Formula, Space group, Case, Method, Remark, Result
a-GaZnO (Ga:Zn = 5:1), -, "O atom (bonded to 2 Ga and 1 Zn; 3.96 Å from the defect) at interstitial H (charge -1; as a hydroxyl; nearest metals Zn at 2.4 Å, Ga at 2.4 Å, Ga at 2.9 Å, Ga at 3.1 Å and Ga at 3.6 Å)", HSE06 on r2SCAN geometries, "such values missed their lab check; a learned potential made the glass; metals trap two of the electrons, and in HSE06 such forms are almost never as stable as charge +1; includes a lasting rearrangement of the glass", oxygen-17 quadrupolar coupling C_Q 5.22 MHz
Fe adatom on a free-standing graphene monolayer with one missing C atom, -, -, r2SCAN+rVV10, this method missed its lab check, "maximum binding energy over all sites, relative to the free atom (positive = bound) 6.63 eV; formation energy at the most stable site, referenced to bulk Fe -1.74 eV; energy at the global minimum site vs. adatom on the pristine sheet -5.96 eV"
amorphous In-Ga-Zn oxide (In:Ga:Zn = 2:1:2), -, "O atom (bonded to 2 In and 1 Ga; to 2 In, 1 Ga and 1 Zn without the defect; 2.99 Å from the defect) at an O vacancy (charge +2; the missing O was bonded to 3 In; nearest metals In at 2.5 Å, In at 2.5 Å, In at 2.5 Å, In at 3.3 Å and Zn at 3.4 Å)", HSE06 on r2SCAN geometries, such values missed their lab check; a learned potential made the glass; includes a lasting rearrangement of the glass, oxygen-17 quadrupolar coupling C_Q 4.61 MHz
gas-phase reaction TaCl4(Me-amd) → TaCl4 + Me-amd, -, "Me-amd: N,N'-dimethylacetamidinato", PBE0-D3(BJ), not checked against measurements, bond dissociation enthalpy at 298 K 373.1 kJ/mol; reaction entropy at a temperature of 298 K and a pressure of 1 bar 186 J/(mol K)
gaseous AlMe3(OH2), -, name: aquatrimethylaluminium, r2SCAN-D4//ωB97X-D3(BJ), not checked against measurements, vertical ionisation energy (VIE) 8.66 eV; first adiabatic ionization energy 7.81 eV
"non-polar orthorhombic (Pbcn) HfO2 with La on 3.12% of the cation sites, Gd on 3.12% of the cation sites and compensating vacancies on 1.56% of the O sites", -, "stress-free, one quasi-random Hf30LaGdO63 cell", PBEsol, not checked against measurements, "shortest cell edge in the pseudocubic setting 4.957 Å; intermediate pseudocubic lattice constant 5.210 Å; max(apc, bpc, cpc) 5.670 Å"
monoclinic HfO2(-111) hydroxylated to 2.3 bridged and 2.3 terminal OH groups/nm², -, "surface Hf atom (bonded to 6 O, and to O of the adsorbate; 1.6 Å below the adsorbate-free surface's top heavy atom) beside intact adsorbed SiMe3(OMe), adsorbed at an areal density of 0.76/nm²", r2SCAN+rVV10, "at best metastable, as a reacted form is lower", minimum bond distance r_min(Hf–O) 2.05 Å; distance from Hf to its farthest bonded O neighbor 2.21 Å; Hf–O bond length to the adsorbate 2.32 Å
fcc Cu(111) under a thin melt-quenched TiN layer, -, "layer of 43 atoms per nm², mean of 2 samples, 89 Å² surface cell", r2SCAN + Boltzmann transport, "this method missed its lab check; a learned potential made the layer; so thin a layer can crystallize, which makes the result depend on the cell", "fraction of drift momentum lost in surface scattering, 1 - p (0 if specular) 0.897; slope of film resistivity versus inverse thickness per surface, thick-film limit 10.47 μΩ cm nm"
"4H-SiC(0001), with one H on each top Si atom, after adsorbing 12.2 H per nm²", -, lateral cell area of 0.98 nm², r2SCAN+rVV10, "a rebuilt layer, which a real surface needn't reach; from a provisional projection; on the hexagonally stacked one of this polytype's two terraces", "H-C ICOHP (avg.), added H attached to 1 C -8.71 eV; mean H-C bond order (ICOBI) for added H bonded to 1 C 0.90"
O vacancy near the interface of SiO2 on both polar faces of 4H-SiC, -, "depth 2.5 Å in a-SiO2 from interface 2 with the C face (000-1) of 4H-SiC, site with 2 Si neighbours", HSE06, one site in one model; a metastable level; this method missed its lab check, "trap energy ET − EV for the +2/+1 transition, with EV of 4H-SiC 0.94 eV; +2/+1 defect level measured down from the conduction-band bottom of 4H-SiC 2.20 eV; (+2/+1) charge transition level above the a-SiO2 VBM 3.19 eV; (+2/+1) charge transition level below the CBM of amorphous SiO2 4.28 eV"
amorphous Al2O3/bixbyite In2O3(001) heterostructure containing a near-interface N_O center with extra H, -, "distance to interface 1: 7.2 Å, bixbyite In2O3 side", HSE06, one site in one model; includes a wider rearrangement of the stack; the passivant doesn't stay bonded at the defect; an unsure charge correction; not checked against measurements, "H binding energy Eb (vs. free atom, EF at the bixbyite In2O3 VBM, positive = bound) 5.05 eV"
hexagonal tungsten carbide (WC), P-6m2, "H randomly substituted for C, c = 2.9/100 per lattice site, or 6% relative to C sites only, static ions, directional average", LDA + Kubo-Greenwood on PBEsol geometries, not checked against measurements; the extrapolation to zero broadening is over 20% unsure, residual (zero-temperature) resistivity 67.8 uOhm cm; concentration-normalised residual resistivity of the defects 23 μΩ cm per % of sites
"OH-containing amorphous SiO2 (OH/Si molar ratio 1/6, cell composition Si36O75H6)", -, "reaction Si-OH + H2 → Si-H + H2O of one molecule with one Si-OH bond, one representative site: d(Si–O) = 1.61 Å, ∠Si–O–H = 127°, attacked Si neighbors 4 O, leaving O neighbors 1 H + 1 Si", r2SCAN+rVV10, not checked against measurements; the glass is a bond-switching model, energy of the molecular precursor state relative to the gas-phase molecule plus the empty glass -0.12 eV
initially bare (100) surface of TiN after replacing 1.4 N per nm² with 2 O each, -, "reaction N(surface) + O2(g) → 2 O(surface) + 1/2 N2(g), lateral cell area of 0.71 nm²", rev-vdW-DF2//r2SCAN+rVV10, "not checked against measurements; a rebuilt layer, which a real surface needn't reach", average ΔE of reaction over the coverage range from zero to the present coverage -5.35 eV
substitutional defect O_S in an unsupported 1T-SnS2 sheet one monolayer thick, -, -, r2SCAN+rVV10, not checked against measurements, neutral formation energy with elemental references O2 gas and α-sulfur -1.51 eV
cubic nickel disilicide (NiSi2), Fm-3m, "unsupported (111) film with a thickness of 0.62 nm, made, 6 atomic layers, Si termination top and bottom, bulk-truncated d12(Si–Ni) = 0.78 Å, ordered H adatoms (8 nm⁻²) on the top face only", RPBE on rescaled r2SCAN geometries, not checked against measurements, [E(slab + n H) − E(slab) − (n/2) E(H2)]/n without ZPE -0.09 eV